Calculations on the gas-phase reaction YBr3 → YBr2 + Br with a collision-limit estimate on PBE0-D3(BJ) (remark: not checked against measurements) yield an upper-bound log10 k(p→∞) at 200 °C, with k in s⁻¹ of -32.2, an upper-bound log10 k(p→∞) at 300 °C, with k in s⁻¹ of -23.6 and an upper-bound log10 k(p→∞) at 400 °C, with k in s⁻¹ of -17.5.

With PBE0-D3(BJ)//ωB97X-D3(BJ), we obtain for the gas-phase dissociation SiCl2(PMe3) → SiCl2 + PMe3 (remark: not checked against measurements) a BDE at 0 K of 1.29 eV.

With ωB97M-V/SMD//B3LYP-D4, we obtain for the aqueous cleavage of the Si-N bond of SiF-NH at a corner of the cage Si4(NH)6, whose other corners bear H (a cluster model of silicon nitride) by water (model with 3 extra explicit waters, reacting associatively in pure water) (remark: this method missed its lab check) a Gibbs free energy of the reactant complex relative to the separated reactants at 25 °C of 14.7 kJ/mol, a first transition-state Gibbs energy referenced to infinitely separated reactants (silicon–oxygen bond formation and 3 hydrogen transfers, 25 °C) of 76.7 kJ/mol, a relative Gibbs energy of intermediate 1 (adduct, 25 °C, separated reactants = 0) of -30.2 kJ/mol, a Gibbs free energy change from the separated reactants to the second intermediate, an adduct, at 25 °C of -29.3 kJ/mol, a ΔG(isolated reactants → transition state 2) for cleavage of the Si–N bond at 25 °C of -25.6 kJ/mol and a free energy of the product complex with respect to the isolated reactants at 25 °C of -98.1 kJ/mol.

With HSE06 hybrid DFT, we obtain for arsenic incorporated on the carbon sublattice (AsC) in 3C-SiC (μ_i = μ_i(pure element) for every species) (remark: not checked against measurements) a formation energy ΔE_f with the Fermi level at the center of the bandgap of 2.55 eV, a preferred defect charge q with the electron chemical potential at mid-gap of 1 e and a formation energy at the VBM for charge state +1 of 1.44 eV.

With PBE0-D3(BJ)//ωB97X-D3(BJ), we obtain for the formation of Ir(CH2CHCH2)(SiH3)2(CO)2 from Ir(CH2CHCH2)(CO)2 and Si2H6 by gas-phase oxidative addition (remark: the same calculation in ωB97M-V missed its lab check on activation energies) an enthalpy of activation at 298 K (singlet pathway, from separated reactants) of 19.1 kJ/mol.

With PBE0-D3(BJ)/SMD//B3LYP-D4, we obtain for Ge–Si bond oxidation in Ge(SiH3)F2-SiH3 (SiGe model cluster) by aqueous HO2⁻ (stepwise oxidation mechanism, 3 additional explicit waters, etchant concentration 1 mol/L) (remark: this method missed its lab check; ωB97M-V's barriers for Ge and SiGe are far above those from measured etch rates) a ΔG‡ at 25 °C (maximum rise in G from the reactants or any prior on- or off-path minimum) of 58.9 kJ/mol and a log₁₀(k_TST/s⁻¹) per bond (25 °C, [etchant] = 1 M) of 2.5.

Calculations on the band of the umbrella of SiH3 bonded to Si (one mode per cell) at the reacting site after the step SiH4(g) → SiH3* + H* (at the two atoms of one dimer (bare Si and bare Si)) on clean Si0.5Ge0.5(001)-2×1 (slab model with a cell area of 2.5 nm²) with rev-vdW-DF2 (remark: not checked against measurements; the product may have lower forms) yield an infrared intensity per cell for polarization perpendicular to the surface of 110 km/mol.

With r2SCAN+rVV10, we obtain for the reaction Ga* + F* + HI(g) → GaI* + HF(g) at a top Ga atom (originally bonded to 5 F) on 5-fold site on the GaF3(01-12) surface (in-plane supercell area: 2.01 nm2) (remark: not checked against measurements; a state may be metastable) a reaction energy for uptake of the ligand of -0.36 eV.

With r2SCAN meta-GGA, we obtain for a free-standing wire, 0.82 nm across and running along [110], of WSi2 [I4/mmm, no. 139] (18 atoms/cell, cell formula W6Si12) (remark: partly reconstructed from the ideal cut) an average change in bond distances from the unrelaxed bulk cut to the optimized geometry of -1.6 % and a max. NW cross-sectional width (nucleus to nucleus) of 7.9 Å.

With LAK on r2SCAN geometries, we obtain for an O atom (bonded to 3 Ga; 3.06 Å from the defect) at an O vacancy (charge 0; the missing O was bonded to 3 Ga; nearest metals Ga at 1.4 Å, Ga at 1.6 Å, Ga at 2.3 Å, Zn at 3.2 Å and Ga at 3.3 Å) in non-crystalline Ga-Zn oxide of metal composition Ga:Zn = 2:1 (remark: such values missed their lab check; a learned potential made the glass) a nuclear quadrupole coupling constant C_Q of ¹⁷O of 6.11 MHz.

With PBEsol on rescaled r2SCAN geometries, we obtain for an oxygen interstitial defect (O_i) in W [Im-3m, no. 229] (P_O2 = 1 bar, solid solution only, compounds not considered) (remark: the same calculation in r2SCAN missed its lab check on heats of solution) a log₁₀ solubility of O (O/host atomic ratio) at 100 °C of -13.7, a log₁₀ solubility of O (O/host atomic ratio) at 400 °C of -9.5 and a log₁₀ solubility of O (O/host atomic ratio) at 800 °C of -7.5.

Calculations on the reaction O-H* + SiMe3(OEt) → O-SiMe2(OEt)* + CH4 (first ligand exchange) on hydroxylated α-cristobalite SiO2(101) with 4.9 single silanols per nm² (1.63 nm² simulation cell) with r2SCAN+rVV10 yield a Bader net atomic charge on the reacting O atom, transition state of -1.57 e, a Bader net atomic charge on the reacting H atom, transition state of 0.44 e, a Bader net atomic charge on the reacting Si atom, transition state of 3.05 e and a Bader net atomic charge on the reacting C atom, transition state of -0.64 e.

With r2SCAN meta-GGA, we obtain for Al [Fm-3m, no. 225] (relaxed (111)[11-2] shear, constant hydrostatic P = 4 GPa, stress and strain measured from the pressurized state) a shear stress (true) at 1.4% applied shear strain of 0.67 GPa, a shear stress (true) at 3.5% applied shear strain of 1.64 GPa, a shear stress (true) at 7% applied shear strain of 3.05 GPa, a shear stress (true) at 10.5% applied shear strain of 3.93 GPa and a shear stress (true) at 14% applied shear strain of 4.44 GPa.

With PBE0-D3(BJ)//ωB97X-D3(BJ), we obtain for electron ionization of gaseous Se(NCO)2 with neutral loss of Se(NCO) to leave NCO⁺ and 2 free electrons (remark: not checked against measurements) a thermochemical threshold at 0 K of 14.20 eV.

With r2SCAN-D4//ωB97X-D3(BJ), we obtain for gaseous CH3F (name: fluoromethane) an ionization energy (adiabatic) of 12.07 eV.

Calculations on Cu [Fm-3m, no. 225] (compressed along the [110] axis, cell otherwise free to relax) with r2SCAN meta-GGA (remark: past the first instability in r2SCAN) yield a relative volume change at 8% compressive strain of -3.4 %, a relative volume change at 10% compressive strain of -4.4 %, a relative volume change at 12% compressive strain of -5.4 %, a relative volume change at 14% compressive strain of -6.6 %, a relative volume change at 16% compressive strain of -7.7 % and a relative volume change at 18% compressive strain of -8.8 %.

With LDA on r2SCAN geometries, we obtain for the intrinsic stacking fault (ISF) on (111) in AlSb [F-43m, no. 216] (normal strain of −3% across the plane (negative = compressive), σ_⊥ held at the resulting value and its work included) a fault-induced potential step ΔV (electron potential energy), crossing towards the cation face of 0.010 eV.

Calculations on an O vacancy near the interface of amorphous ZrO2 on amorphous Al2O3 (0.1 Å into the amorphous Al2O3 from interface 1, at a site bonded to 1 Al + 2 Zr, Fermi level at the VBM of amorphous ZrO2, against O2 molecules) with HSE06 hybrid DFT (remark: one site in one model; the defect moves or rebonds away from this site; a lower structure may be missing; not checked against measurements) yield a defect formation energy in charge state +2 of -3.42 eV.

Calculations on silver incorporated on the aluminum sublattice (AgAl) in AlN (direction-averaged, q = -2, n_def = 1e20 cm⁻³, carrier-phonon scattering not included) with r2SCAN + T-matrix and Boltzmann transport (remark: this method missed its lab check on dopants that give free carriers) yield a κ_L (300 K, defect mass perturbation only) of 148 W/m-K.

With DFT-LDA, we obtain for polar o-ZrO2 with 6.25% of the cations replaced by Ti ((001) epitaxial film, 0% biaxial strain, alloy modeled by one Zr30Ti2O64 SQS, polarization reversal of 32 formula units along the lowest path found without constraints) (remark: not checked against measurements) a switching barrier E_b of 30.5 meV per formula unit.

With PBEsol on r2SCAN+rVV10 geometries, we obtain for a c-ZrO2 (100) slab in vacuum (Fm-3m, 2 cation layers) (adsorbate-free, no symmetry breaking allowed) (remark: not checked against measurements) a bulk energy difference ΔE, parent phase minus monoclinic (P21/c) phase of 143.3 meV per cation.

With HSE06-D3(BJ)//r2SCAN+rVV10, we obtain for the reaction HfBr* + Cl* + HBr(g) → HfBr2* + HCl(g) at a top Hf atom (originally bonded to 4 O and 3 Cl) on Cl-covered monoclinic HfO2(-111), 9.2 Cl atoms/nm² (in-plane supercell area: 1.31 nm2) (remark: not checked against measurements; includes the strain of a crowded layer; may include a rearrangement of the surface) a reaction energy for uptake of the ligand of -0.06 eV.

With LAK on r2SCAN geometries, we obtain for an O atom (neighbours Ga at 1.87 Å (which has 4 O), Ga at 1.95 Å (4 O), Ga at 2.14 Å (5 O), Ga at 2.30 Å (6 O); 3.93 Å from the defect) at an O vacancy holding one H (charge +1; as H on metal; the missing O was bonded to 1 In and 2 Ga; nearest metals Ga at 1.9 Å, In at 2.5 Å, Ga at 2.9 Å, Ga at 2.9 Å and Ga at 3.3 Å) in a-InGaZnO (In:Ga:Zn = 1:4:1) (remark: such values missed their lab check; a learned potential made the glass) a nuclear quadrupole coupling constant C_Q of ¹⁷O of 4.07 MHz and an electric-field-gradient (EFG) asymmetry η of 0.79.

Calculations on a pair of neutral Ge and Mo atoms in vacuum (lowest electronic state found, unrestricted calculation) with scalar-relativistic CCSD(T) (remark: unlike r2SCAN's) yield a N↑ − N↓ at 1.2 Å separation of 0.00 and a N↑ − N↓ at 1.3 Å separation of 2.

Calculations on B11 ZrAg [P4/nmm] (r2SCAN structure) with r2SCAN+SOC + Boltzmann transport with a constant mean free path (remark: the same calculation in r2SCAN missed its lab check; a component's sign depends on the scattering that is assumed) yield an ordinary Hall effect (OHE) coefficient in a weak a-axis magnetic field at 295 K (negative for electrons) of 1.72 ×10⁻¹⁰ m³/C, a R_H (ordinary, B → 0, B ∥ c, T = 295 K, negative if electron-like) of -0.587 ×10⁻¹⁰ m³/C and a direction-averaged ordinary low-field Hall coefficient R_H at 295 K (negative for electrons) of 0.951 ×10⁻¹⁰ m³/C.

Calculations on copper incorporated on the tantalum sublattice (CuTa) in Ta2N [P-31m, no. 162] with r2SCAN meta-GGA (remark: not checked against measurements) yield a dissolution energy of Cu with elemental bulk Cu and Ta as reference states of 2.52 eV.

With DFT (PBEsol), we obtain for brittle cleavage along a (0001) sheet of Te solutes occupying Co lattice sites in Co [P63/mmc, no. 194] (Te areal density 4.78 nm⁻², i.e. 1 per 4 in-plane primitive cells, uncharged cell, interlayer spacing 1.98 Å at the cut) a normal traction T_n at rigid opening δ = 2.2 Å of 4.07 GPa.

Calculations on the surface step ScBr3* + AlCl2* → AlBrCl2* + ScBr2* on the Al/Sc-terminated (111) face of Al3Sc with harmonic transition-state theory on RPBE//rev-vdW-DF2 (remark: the barrier may be too low, as DFT didn't follow the whole path) yield a log10 of the forward rate coefficient in s⁻¹ per surface site at 200 °C, for unit coverages of the reactants of 3.9, a log10 of the forward rate coefficient in s⁻¹ per surface site at 300 °C, for unit coverages of the reactants of 5.4, a log10 of the forward rate coefficient in s⁻¹ per surface site at 400 °C, for unit coverages of the reactants of 6.4 and a log10(k_rev/s⁻¹) at 300 °C, per site at unit coverages of 13.0.

With B2GP-PLYP-D3(BJ)//ωB97X-D3(BJ), we obtain for the gas-phase dissociative electron attachment e⁻ + MoCl(NMe2) → MoCl + NMe2⁻ (remark: not checked against measurements) a thermochemical threshold at 0 K of 2.68 eV.

With r2SCAN+rVV10, we obtain for an isolated SnO2(100) slab of 10 cation planes built from the α-PbO2-like Pbcn phase (indices based on a 4.7 × 5.7 × 5.2 Å unit cell, bare surfaces) (remark: this method missed its lab check) a percent change in the distance between cation planes 1 and 2 with respect to the bulk (counting inward from each surface and averaging the two) of -0.9 %, a percent change in the distance between cation planes 2 and 3 with respect to the bulk (counting inward from each surface and averaging the two) of -0.1 %, a percent change in the distance between cation planes 3 and 4 with respect to the bulk (counting inward from each surface and averaging the two) of 0.2 %, a percent change in the distance between cation planes 4 and 5 with respect to the bulk (counting inward from each surface and averaging the two) of 0.2 % and a percent change in the distance between cation planes 5 and 6 with respect to the bulk (counting inward from each surface and averaging the two) of 0.2 %.

With scalar-relativistic r2SCAN, we obtain for an isolated pair of neutral Na and Pb atoms (lowest electronic state found, positive if the Pb end is positive) a dipole moment at a separation of 0.25 Å of -5.80 D, a dipole moment at a separation of 0.3 Å of -4.08 D, a dipole moment at a separation of 0.35 Å of -2.54 D, a dipole moment at a separation of 0.4 Å of 0.46 D, a dipole moment at a separation of 0.45 Å of -1.01 D and a dipole moment at a separation of 0.5 Å of 0.25 D.

With r2SCAN+rVV10, we obtain for the reaction [CHO2]* + Ru(tmm)(CO)3 → [CHO2]Ru(tmm)(CO)2* + CO (Ru(tmm)(CO)3 = tricarbonyl(trimethylenemethane)ruthenium) at a full inhibitor layer of HCOOH (bound by HCOOH + NH2* → CHO2* + NH3; 4.3 per nm²), less one molecule per cell, on amorphous Si3N4 with 4.3 NH2 and 4.3 NH per nm² (1.16 nm² cell) (remark: not checked against measurements; its edge-sharing tetrahedra may be unusually reactive; one patch of a glass that a learned potential made; the slab has a lower form) a transition-state energy relative to the separated reactants of 1.00 eV, an E_a from the adsorbed state of 1.67 eV, a reaction energy with the products still adsorbed, referenced to the separated reactants of 0.50 eV and an energy of the separated products relative to the separated reactants of 0.73 eV.